DFT results

LDA gives C6H4ClNO2 (P-1) (at 3 GPa) a hole mass (harmonic mean over directions) of 1.825 m_e.
r²SCAN gives rhombohedral Ca₄As₂BrI (No. 166) a hole mass (harmonic mean over directions) of 0.651 m_e, a shear modulus (Hill average) of 21.49 GPa, a Young's modulus (Hill average) of 53.34 GPa, an elastic constant C11 of 72.50 GPa and an elastic constant C12 of 21.01 GPa.
r²SCAN gives tetragonal Cs₃NbO₄ (No. 121) a hole mass (harmonic mean over directions) of 2.704 m_e, a shear modulus (Hill average) of 5.86 GPa, a Young's modulus (Hill average) of 16.45 GPa, an elastic constant C11 of 37.70 GPa and an elastic constant C12 of 22.42 GPa.
r²SCAN predicts that otavite (CdCO3) (R-3c) has a hole mass (harmonic mean over directions) of 1.657 m_e.
vdW-DF predicts that CaMgMo2N6 (P1) (+2% biaxial strain in the (010) plane) has a hole mass (harmonic mean over directions) of 0.949 m_e.
AM05 predicts that rhombohedral Na₅H₄F (No. 166) has a hole mass (harmonic mean over directions) of 2.136 m_e.
r2SCAN+SOC gives rhombohedral La₆UO₁₂ (No. 148) (+1.5% biaxial (0001) strain at constant perpendicular cell length) (remark: doubtful) a hole mass (harmonic mean over directions) of 3.578 m_e.
rev-vdW-DF2 gives HP1-SiS₂ (No. 14) ([010], [100] shear strain component = +3.6%) (remark: doubtful) a hole mass (harmonic mean over directions) of 1.384 m_e.